DFT results

At the LAK on r²SCAN geometries level, an O atom (neighbours Ga at 1.83 Å (which has 4 O), Zn at 1.99 Å (4 O), In at 2.06 Å (4 O); 2.72 Å from the defect) at an O vacancy (charge +1; the missing O was bonded to 3 In; nearest metals In at 1.9 Å, In at 2.0 Å, In at 2.6 Å, Ga at 2.9 Å and In at 3.1 Å) in low-density amorphous structure of InGaZnO4 at 5.53 grams per cubic centimetre (remark: not checked against measurements; a learned potential made the glass; this form is never the stable one in HSE06) shows a ¹⁷O isotropic hfcc of -46.8 MHz, a smallest-magnitude ¹⁷O A-tensor principal component of -32.3 MHz, a ¹⁷O hyperfine principal value (intermediate in magnitude) of -32.6 MHz and a ¹⁷O HFC tensor principal value of greatest magnitude of -75.4 MHz.
At the LAK on r²SCAN geometries level, an O atom (of a hydroxyl; neighbours Ga at 1.91 Å (which has 4 O), Ga at 1.98 Å (5 O), In at 2.50 Å (6 O); H at 0.983 Å; 0.98 Å from the defect) at interstitial H (charge +1; as a hydroxyl; nearest metals Ga at 2.4 Å, Ga at 2.5 Å, Ga at 2.8 Å, Ga at 2.8 Å and In at 3.2 Å) in amorphous In-Ga-Zn oxide (In:Ga:Zn = 2:3:1) (remark: such values missed their lab check; a learned potential made the glass; the sign means little, as η is near 1) shows a C_Q (e²qQ/h) of ¹⁷O of -5.28 MHz and a quadrupole asymmetry parameter η of 0.84.
At the PBE0-D3(BJ)/SMD//B3LYP-D4 level, Si-Ge bond rupture by the OH⁻ anion in aqueous media for the native-oxide-capped SiGe cluster model Si(OSiH3)(GeH3)2-GeH3 (3 additional explicit water molecules, 1 M etchant, associative mechanism) (remark: this method missed its lab check) shows a Gibbs energy change ΔG for forming the prereaction complex from the separated reactants at 25 °C of 35.4 kJ/mol, a free energy of intermediate 1 (adduct) at 25 °C with respect to the separated reactants of 10.7 kJ/mol, a free energy of the second transition state (Si–Ge bond breaking) relative to the isolated reactants at 25 °C of 16.9 kJ/mol, a ΔG of the second intermediate vs. separated reactants (bond broken, new group bound to the center, 25 °C) of -3.0 kJ/mol, a Gibbs free energy of TS3 (H transfer) relative to the separated reactants at 25 °C of 0.6 kJ/mol and a relative free energy of the product complex (PC) at 25 °C, with the sum of the isolated reactants set to zero of -75.6 kJ/mol.
At the HSE06 on r²SCAN geometries level, an In atom (bonded to 5 O; 3.19 Å from the defect) at an O vacancy (charge 0; the missing O was bonded to 2 In and 1 Zn; nearest metals Zn at 1.7 Å, In at 1.7 Å, In at 2.1 Å, In at 3.2 Å and In at 3.4 Å) in amorphous indium zinc oxide with an atomic In:Zn ratio of 1:1 (remark: such values missed their lab check, which had only other elements; a learned potential made the glass) shows a ¹¹⁵In quadrupole coupling C_Q (eQV_zz/h) of 283 MHz.
According to r²SCAN+rVV10, ethanol adsorbed on bare C54-TiSi2(001) (1.57 nm² cell) (remark: the slab has a lower form) has a d_min(O_molecule–Ti_surface) of 2.13 Å and a net charge of the adsorbed molecule by Bader charge analysis of -0.01 e.
At the PBE0-D3(BJ)//ωB97X-D3(BJ) level, the fragmentation of gaseous IrF2(OH) into IrF2 and OH⁻ upon electron capture (remark: not checked against measurements) shows a minimum energy thermochemically required for the reaction at 0 K of 1.01 eV.
At the harmonic transition-state theory on optB88-vdW//rev-vdW-DF2 level, the surface reaction RuO(OH)(ads) + H(ads) → RuO(ads) + H2O(ads) on Ru(10-15) (remark: the same calculation in rev-vdW-DF2 missed its lab check on barriers) shows a log10 of the forward rate constant in site⁻¹ s⁻¹ at 200 °C and unit coverages of -1.8, a log10 of the forward rate constant in site⁻¹ s⁻¹ at 300 °C and unit coverages of 0.9, a log10 of the forward rate constant in site⁻¹ s⁻¹ at 400 °C and unit coverages of 2.8 and a log10 of the backward rate constant in site⁻¹ s⁻¹ at 300 °C and unit coverages of 4.2.
According to hybrid DFT (HSE06), C on O's site in HfZrO4 [Pc] (polar orthorhombic phase, Hf and Zr in alternate (001) planes, charge -1, spin 1/2, on the O site with 2 Hf and 2 Zr at a mean 2.19 Å, about C1 symmetry, nucleus: O with 2 Hf at 2.13 to 2.23 Å and 2 Zr at 2.17 to 2.28 Å, 2.55 Å from the atom with the most spin) (remark: this charge is never the stable one) has an isotropic ¹⁷O HFCC of -22.6 MHz, an electron–nuclear dipolar coupling constant T for ¹⁷O (A∥ = A_iso + 2T) of -8.48 MHz, an eQV_zz/h at the ¹⁷O nucleus of 1.09 MHz, a η of 0.87, a spin density integrated over the atom's Voronoi cell of 0.056 electrons and a l = 0 projected spin population in the atom's PAW sphere of 0.003 electrons.
According to rev-vdW-DF2//PBE0-D3(BJ), the gas-phase reaction CH3CH(CH3)CHC(CH3)CH3 → CH3CHCHC(CH3)CH3 + CH3 has a reaction enthalpy ΔrH at T = 298 K of 287.3 kJ/mol.
At the r²SCAN+rVV10 level, the reaction EtSH → SEt* + H* (dissociative adsorption) on clean W(110) (1.13 nm² supercell) shows a TS bond length of the H–S bond that is cleaved of 1.43 Å and a lower bound on the TS imaginary frequency of 100 cm^-1.
According to r²SCAN+rVV10, the reaction aniline → NHPh* + H* (by N-H scission) on amorphous Al2O3 surface with 7.2 F atoms per nm² (surface cell area 1.11 nm²) (remark: this method missed its lab check on barriers; includes a rearrangement of the surface; one patch of a glass that a learned potential made; the slab has a lower form) has a surface reaction barrier starting from the adsorbed state of 1.88 eV.
At the PBE0-D3(BJ)//ωB97X-D3(BJ) level, the gas-phase dissociative ionization e⁻ + AlH2(OSiH3) → AlH2 + SiH3O⁺ (rearranged) + 2 e⁻ (remark: not checked against measurements) shows a minimum energy thermochemically required for the reaction at 0 K of 11.82 eV.
According to hybrid DFT (HSE06), Co at the Si position in 4H-silicon carbide [P6_3mc, hexagonal] (Si(h) site, total magnetization 4 μ_B (q = -1) and 3 μ_B (q = -2)) (remark: the spin is unsure) has an offset ΔQ of the potential energy curve minima for charge states -1 and -2 of 0.48 amu^½ Å and a maximum ionic displacement between the -1 and -2 charge states of 0.04 Å.
At the optB88-vdW//r²SCAN+rVV10 level, the reaction [C6H5N]H* + Mo(NMe2)4 → [C6H5N]Mo(NMe2)3* + HNMe2 (Mo(NMe2)4 = tetrakis(dimethylamido)molybdenum) at a full inhibitor layer of aniline (bound by aniline → C6H6N* + ½ H2; 2.6 per nm²), less one molecule per cell, on bare Mo(110) (1.54 nm² cell) (remark: not checked against measurements) shows a ΔE_rxn (separated reactants → adsorbed products) of -1.13 eV and a ΔE, separated reactants → separated products of -0.76 eV.
According to DD-PBE0 on HSE06 geometries, a defect pair of substitutional As and substitutional Pt in silicon (charge -1, spin 1, about C3v symmetry, nucleus: As with 3 Si at 2.37 Å and 1 Pt at 2.42 Å, part of the defect, 2.42 Å from the atom with the most spin) (remark: the ground state is unsure; sensitive to the k-mesh) has an eQV_zz/h at the ⁷⁵As nucleus of -111 MHz and a spin density integrated over the atom's Voronoi cell of 0.033 electrons.
At the transition-state theory on rev-vdW-DF2//r²SCAN+rVV10 level, the reaction H2O(g) → OH* + H* (dissociative adsorption) at neighbouring atoms of two dimers in one row (bare Ge and bare Ge) on bare Ge(001)-2×1 surface (2.56 nm² supercell) (remark: r2SCAN+rVV10 missed its lab check on barriers) shows a log10(rate/s⁻¹) per free site from the gas at 1 Torr, 300 °C of -0.1, a log10(rate/s⁻¹) per free site from the gas at 1 Torr, 400 °C of 0.2, a log10(rate/s⁻¹) per free site from the gas at 1 Torr, 500 °C of 0.5, a log₁₀ of the first-order rate constant for reaction from the adsorbed state, in s⁻¹, at 300 °C of 6.4, a log₁₀ of the first-order rate constant for reaction from the adsorbed state, in s⁻¹, at 400 °C of 7.1 and a log₁₀ of the first-order rate constant for reaction from the adsorbed state, in s⁻¹, at 500 °C of 7.7.
According to RPA+rSE@PBEsol//r²SCAN+rVV10, HBr/α-cristobalite SiO2(101), single-silanol density 4.9 nm⁻² (coverage 0.61 × 10¹⁴ cm⁻², molecular state) (remark: not checked against measurements) has an E_slab+ads − E_slab − E_ads,free of -0.28 eV.
At the rev-vdW-DF2 level, an ordered monolayer of the alkyne C10H18 (R-C≡CH → RCC* + ½ H2, R = octyl) on clean Co(0001) (2-molecule cell, 5.44 molecules/nm²) shows a number of gauche defects in the tails of 0 per cell, a mean number of adsorbate–substrate bonds of 6 per molecule and a mean bonding distance between carbon in the molecule and cobalt in the surface of 2.00 Å.
According to RPBE//rev-vdW-DF2, the reaction Ir(MeCp)(chd)* → Ir(cyclo[CH2CHCHCHCHCH])(MeCp)* + H* on Ir(111) precovered with 1.2 (MeCp) per nm² (1.61 nm² cell, chd: 1,3-cyclohexadiene) (remark: any barrier to entering the layer is left out) has an apparent activation barrier, referenced to the gas-phase reactant of 1.39 eV.
According to RPBE//rev-vdW-DF2, the elementary step *Al(CH3CH(CH2)CH3) + *H → *Al + *CH3CH(CH3)CH3 on the Al/Sc termination of Al3Sc(111) has a reaction barrier referenced to the separately adsorbed reactants of 2.04 eV.
At the hybrid DFT (HSE06) level, MgIr3Si7 [R-3c, rhombohedral] (after r2SCAN structural relaxation) shows a ⟨vF⟩ of 4.75 ×10⁵ m/s.
According to CCSD(T)//ωB97X-D3(BJ), gas-phase dissociative attachment (e + ZnCl(OH) → OH + ZnCl⁻) (remark: not checked against measurements) has a minimum energy thermochemically required for the reaction at 0 K of 2.14 eV.
At the transition-state theory on optB88-vdW//r²SCAN+rVV10 level, the reaction N-H* + SiH2I2 → N-SiH2I* + HI on NH2/NH-terminated amorphous Si3N4 (4.3 NH2/nm², 4.3 NH/nm²) (1.16 nm² periodic slab, gas held at 10 Pa) (remark: not checked against measurements; its edge-sharing tetrahedra may be unusually reactive; one patch of a glass that a learned potential made; the adsorbed by-product has given its proton to another atom; the slab has a lower form) shows an activation energy from the local Arrhenius slope for gaseous product desorption at 250 °C of 0.97 eV and a log10 of the desorption rate constant of the gaseous product in s⁻¹ at 250 °C of 6.7.
According to LAK on r²SCAN geometries, an O atom (bonded to 3 In and 1 Zn; 2.88 Å from the defect) at an O vacancy holding two H (charge 0; as two H on metals; the missing O was bonded to 4 In; nearest metals In at 1.9 Å, In at 2.2 Å, In at 2.4 Å, In at 2.4 Å and Ga at 3.4 Å) in amorphous InGaZnO_x (In/Ga/Zn molar ratio 3/1/2) (remark: such values missed their lab check; a learned potential made the glass) has a C_Q (e²qQ/h) of ¹⁷O of -1.56 MHz.
At the r²SCAN+rVV10 level, the 180° domain boundary on (11-20) in wurtzite AlP ({11-20} inversion domain boundary, biaxially strained by +3% in the plane normal to [0001]) (remark: not checked against measurements; small changes of the gap are unreliable) shows a calculated Eg (of a single domain, on the supercell's k-mesh) of 2.2 eV, a calculated Eg (with the walls, on the supercell's k-mesh) of 2.1 eV, an E_VBM − E_VBM(single domain) of 0.07 eV and an Ec − Ec(single domain) of -0.02 eV.
At the DD-r²SCAN level, Si on Ga's site next to a vacancy of N in wurtzite GaN [P63mc] (net spin 0 μB at charge +2 and 1 μB at charge +1) (remark: the pair isn't bound at some charges; such values missed their lab check) shows a spectral width of the emission at T = 0 K (e⁻ capture, initial q = +2) of 0.38 eV and an emission linewidth at 0 K for hole capture by the +1 charge state of 0.39 eV.
According to transition-state theory on optB88-vdW//r²SCAN+rVV10, the reaction [C4H9S]* + HfI4 → I* + [C4H9S]HfI3 at a full inhibitor layer of butanethiol (bound by BuSH → C4H9S* + ½ H2; 6.1 per nm²) on clean Cu(111) (1.48 nm² periodic slab, gas held at 10 Pa) (remark: not checked against measurements; a higher saddle may lie on the way; a surface atom is drawn up, over an unknown barrier; an inhibitor lifts off the surface, over an unknown barrier; from a constrained structure, not a true saddle; includes a rearrangement of the surface; the top may be a constrained point on the way into the layer; with estimated vibrations) has a log10(r_net / s⁻¹) per site at 150 °C, competing reactions neglected of -18.2, a log10(r_net / s⁻¹) per site at 250 °C, competing reactions neglected of -15.0 and a log10(r_net / s⁻¹) per site at 350 °C, competing reactions neglected of -12.8.
At the r²SCAN+rVV10 on rescaled r²SCAN geometries level, the V_N–C complex in dititanium nitride [P4_2/mnm, tetragonal] (C coordination: 6 Ti, incl. E_f(V_N) vs. elemental N, C source: CH4, H2 released) (remark: not checked against measurements) shows a solution energy without ZPE correction of 3.29 eV and a solution energy including r2SCAN zero-point energy of 2.74 eV.
At the DFT-PBEsol level, Sc-doped GaN in the planar-constrained layered hexagonal phase (25% cation substitution, dopants sequentially filling neighboring (0001) planes) (σ = 0, Ga36Sc12N48 supercell) (remark: not checked against measurements) shows a total energy relative to the wurtzite structure of 292.6 meV per formula unit.
At the scalar-relativistic Hartree-Fock level, a pair of neutral P and Zr atoms in vacuum (state: lowest found, energy reference: free atoms) (remark: not checked against measurements) shows an energy relative to the separated atoms at R = 0.2 Å of 11007.1 eV, an energy relative to the separated atoms at R = 0.25 Å of 6745.7 eV, an energy relative to the separated atoms at R = 0.3 Å of 4403.4 eV, an energy relative to the separated atoms at R = 0.35 Å of 3044.7 eV, an energy relative to the separated atoms at R = 0.4 Å of 2201.5 eV and an energy relative to the separated atoms at R = 0.45 Å of 1607.1 eV.
According to r²SCAN+rVV10, w-AlN:In with In at 4.17% of cation sites (0 GPa, Al46In2N48 quasirandom supercell, single configuration, one polar domain) (remark: not checked against measurements) has a piezoelectric coefficient e33 of 1.47 C m⁻², a piezoelectric coefficient e31 of -0.60 C m⁻², a piezoelectric coefficient e15 of -0.33 C m⁻² and a clamped-film piezoelectric coefficient e31,f of -1.01 C m⁻².
According to ωB97M-V//r²SCAN+rVV10, NF3 adsorbed on bare bixbyite In2O3(111) (coverage 0.56 per nm², intact) (remark: not checked against measurements; at best metastable, as a reacted form is lower in r2SCAN+rVV10) has an E_slab+ads − E_slab − E_ads,free of -0.42 eV.